| compound | system | functional | remark | E_B(O 1s) − ⟨E_B(O 1s, defect-free film)⟩ [eV] |
|---|---|---|---|---|
| amorphous InGaZnO₄ with a low mass density of 5.24 g cm⁻³ | O atom (of a hydroxyl; neighbours Zn at 2.05 Å (which has 4 O), In at 2.16 Å (5 O); H at 0.962 Å; 0.96 Å from the defect) at interstitial H (charge -1; as a hydroxyl; nearest metals Zn at 2.7 Å, In at 2.8 Å, Ga at 2.8 Å, In at 3.0 Å and Zn at 3.1 Å) | r2SCAN ΔSCF | a learned potential made the glass; metals trap two of the electrons, and in HSE06 such forms are almost never as stable as charge +1; includes a lasting rearrangement of the glass; without the cell's charged background, about 0.2 eV higher per unit of positive charge | 1.20 |